gas-phase reaction CoF₂(OH)⁻ → CoF(OH)⁻ + F by ωB97M-V//ωB97X-D3(BJ) (remark: not checked against measurements) → dissociation energy D_0 4.81 eV
m-hafnium oxide, P substitutional on Hf (PHf), net spin 0 μB at charge +1 and 1 μB at charge 0, in a metastable form at charge +1 by HISS (remark: one charge is never the lowest (negative U); this method missed its lab check) → trap level Et − Ev (+/0) 3.84 eV, trap depth Ec − Et (+/0) 2.74 eV
interstitial N₂ molecule in InGaZnO₄ (amorphous, low density, 4.75 g/cm³), mean over sites beside voids, Fermi level at the conduction band minimum, against N2 gas by r2SCAN (remark: a learned potential made the glass; not checked against measurements; without dispersion) → formation energy of the defect in the 0 charge state -0.21 eV
gaseous Nb(NEt2)2, name: bis(diethylamido)niobium by B2GP-PLYP-D3(BJ)//ωB97X-D3(BJ) (remark: not checked against measurements; spin-contaminated; an electronic state is unsure) → vertical electron affinity -0.05 eV
wurtzite zinc oxide in P6₃mc, oxygen divacancy (VO–VO), net spin 1 μB at charge +3 and 0 μB at charge +2 by HSE06 (remark: one charge is never the lowest (negative U); the pair isn't bound at some charges; such values missed their lab check) → PL band width W(0 K) for electron capture by the +3 state 0.36 eV
CO₂* → CO* + O* on Ru(0001) precovered with 9.8 × 10¹⁴ CO cm⁻², 1.02 nm² cell by rev-vdW-DF2 (remark: this method missed its lab check on clean surfaces' barriers; the barrier may be too high, as the path starts above the reactants' lowest state; it binds differently on the clean surface) → change in apparent activation energy relative to the clean surface, both measured from the gas phase 0.46 eV
single Ni atom adsorbed on Cu(100) by transition-state theory on r2SCAN+rVV10 (remark: this method missed its lab check on barriers) → single-path hopping rate in the most favorable direction at 25 °C 13 s⁻¹, single-path hopping rate in the most favorable direction at 100 °C 2600 s⁻¹, single-path hopping rate in the most favorable direction at 250 °C 1.1e+06 s⁻¹, single-path hopping rate in the most favorable direction at 400 °C 3.1e+07 s⁻¹
SiO2 on Si0.75Ge0.25(001) strained to Si, Si dangling bond (backed by two Si and one Ge, a centre of the Pb family) near the interface, 0.9 Å into the Si0.75Ge0.25 from interface 1, total charge 0, reaction: Si-H + H′2 → Si-H′ + HH′ by r2SCAN + transition-state theory with a kT/h prefactor (remark: one path at one site in one model; the same calculation in HSE06 missed its lab check) → log10(k_forward [s⁻¹]), ZPE included, at 125 °C -18.3, log10(k_forward [s⁻¹]), ZPE included, at 400 °C -5.3, log10 of the ZPE-corrected reverse rate constant in s⁻¹ at 125 °C -16.9, log10 of the ZPE-corrected reverse rate constant in s⁻¹ at 400 °C -4.5
hydroxylated rutile SnO2(110), with 4.7 terminal OH and 4.7 bridging OH per nm², after adsorbing 3.1 HF per nm², 1.29 nm² cell by HSE06//r2SCAN+rVV10 (remark: sensitive to the slab's thickness) → ΔE_vac vs. the unmodified surface (referenced to the potential deep in the slab) -0.06 eV
pristine AlN (101̄0) facet, N atom (in C2H6N; bonded to 2 C, and to Al of the surface) of the adsorbed product of the step SiMe3(NMe2) → SiMe3* + NMe2*, coverage 1.08 per nm² by HSE06 ΔSCF on r2SCAN+rVV10 geometries (remark: its lab check passed, but had no case like this; the product may have lower forms) → N 1s BE (vs. E_vac of the adsorbate-free surface, one-point calibration to experiment) 402.16 eV, N 1s BE shift from the substrate signal 1.04 eV
an interstitial O2 molecule in amorphous In-Ga-Zn oxide (In:Ga:Zn = 5:1:3), charge -1, as a superoxide ion, with O bonded to In at 2.46 Å, and O bonded to Zn at 2.09 Å, Zn at 2.16 Å by r2SCAN (remark: a learned potential made the glass) → d(O–O) 1.333 Å, highest local vibrational mode frequency of the defect (harmonic, frozen host) 1131 1/cm, mean Bader atomic charge QB of the specified O atoms -0.42 e
the gas-phase reaction ZrBr3 → ZrBr2 + Br by a collision-limit estimate on r2SCAN-D4//PBE0-D3(BJ) (remark: not checked against measurements; a ground state's spin is unsure) → upper-limit estimate of log10(k∞ / s⁻¹) at T = 200 °C -32.2, upper-limit estimate of log10(k∞ / s⁻¹) at T = 300 °C -23.6, upper-limit estimate of log10(k∞ / s⁻¹) at T = 400 °C -17.6
wurtzite-structure Al₀.₆₇Sc₀.₃₃N containing 8.33 at.% zinc and 8.33 at.% titanium relative to total cations, stress-free, one quasi-random Al24Sc16Ti4Zn4N48 cell, single domain by LDA (remark: not checked against measurements) → elastic stiffness constant C11 293 GPa, elastic stiffness constant C12 168 GPa, elastic stiffness constant C13 147 GPa, elastic stiffness constant C33 123 GPa, elastic stiffness constant C44 102 GPa
NiSi in Pnma, S on Ni's site by PBEsol + defect scattering theory (remark: not checked against measurements) → Δρ0,avg/c in the dilute limit 29.0 μΩ cm per at.%
reaction Sc(CH3NC(CH3)NCH2)Cp2* → ScCp2* + CH3NC(CH3)NCH2* on Al/Sc-terminated Al3Sc(111) by harmonic transition-state theory on rev-vdW-DF2 (remark: this method missed its lab check on barriers; the barrier may be far too high, as the path may not begin at the reactant's lowest pose) → log10 of the forward rate coefficient in s⁻¹ at 200 °C 6.4, log10 of the forward rate coefficient in s⁻¹ at 300 °C 7.2, log10 of the forward rate coefficient in s⁻¹ at 400 °C 7.8, log10 of the reverse rate coefficient in s⁻¹ per surface site at 300 °C, for unit coverages of the reacting species 3.0
the reaction cyclo[CH(SiI2)CHCHCHCH]* → (Cp)* + SiI2* on Si-terminated NiSi2(111) by r2SCAN+rVV10//rev-vdW-DF2 (remark: the same calculation in rev-vdW-DF2 missed its lab check; a reactant or product has no intact minimum) → activation energy from the adsorbed reactant 1.60 eV
organosilicate glass (SiCOH) with two methyl groups to three Si (modelled as Si27C18O45H54), one CH4 molecule, at one cell's bottleneck, centred 1.4 Å from the nearest atom of the undisturbed glass, closest contact H to H 2.01 Å by transition-state theory on r2SCAN+rVV10 (remark: not checked against measurements; the glass is a bond-switching model; what the saddle joins is unconfirmed; the barrier is only a lower bound for its path; one of the path's saddles is unconfirmed, so the barrier may be too low; a lower path may be missing; uncertain by an order of magnitude or more; a real film may be far more permeable) → log10 of that cell's dilute-gas permeability in mol/(m s Pa) at 25 °C -22.5, log10 of that cell's dilute-gas permeability in mol/(m s Pa) at 200 °C -19.6, log10 of that cell's dilute-gas permeability in mol/(m s Pa) at 400 °C -18.0
alpha-quartz silica, H–vacancy complex (Hᵢ–V_O), charge 0, spin 1/2, about C1 symmetry, nucleus: O with 2 Si at 1.62 to 1.63 Å, 1.63 Å from the atom with the most spin by HSE06 (remark: this charge is never the stable one) → isotropic ¹⁷O hyperfine constant A_iso -53.8 MHz, ¹⁷O dipolar hyperfine coupling T (A∥ = a_iso + 2T) -11.4 MHz, ¹⁷O nuclear quadrupole coupling e²Qq/h -4.77 MHz, nuclear quadrupole coupling asymmetry η 0.46, net unpaired spin inside the atomic Voronoi polyhedron 0.069 electrons, spin-up minus spin-down s occupation in the atom's PAW sphere 0.006 electrons
EtSH adsorbed on Ge(100)-(2×1), with one H on each dimer atom, coverage 0.78 per nm², intact by r2SCAN+rVV10 (remark: not checked against measurements) → adsorption energy, negative when adsorption is favourable -0.31 eV
diamond cubic silicon, N–Sb complex (Nᵢ–Sb_Si), charge 0, Cs symmetry, local vibrational mode: the 3rd highest of 3, mostly of atoms other than the defect's N by HSE06 at r2SCAN's lattice → harmonic frequency calculated in the 64-atom host supercell with one k-point 588 1/cm
gas-phase negative ion formation via e⁻ + VI₃ → VI₂⁻ + I by B2GP-PLYP-D3(BJ)//ωB97X-D3(BJ) (remark: not checked against measurements; an electronic state is unsure) → reaction threshold energy from thermochemistry at 0 K 0.13 eV
amorphous In-Ga oxide (In:Ga = 1:1), O atom (bonded to 2 In and 1 Ga at 1.93 to 2.18 Å), defect-free, quenched sample 1 by r2SCAN with semicore states (remark: such values missed their lab check; a learned potential made the glass) → ¹⁷O quadrupole coupling constant (C_Q) 4.31 MHz
gas-phase dissociation Rh(chd) → Rh + chd, chd: 1,3-cyclohexadiene by r2SCAN-D4//ωB97X-D3(BJ) (remark: not checked against measurements; a ground state's spin is unsure; an atom's spin-orbit lowering may be too small) → dissociation energy at 0 K 2.19 eV
gas-phase dissociative electron attachment e⁻ + BuPO3H2 → nBu + PO(OH)2⁻, parent molecule: butylphosphonic acid by ωB97M-V//ωB97X-D3(BJ) (remark: not checked against measurements) → reaction threshold energy from thermochemistry at 0 K 1.48 eV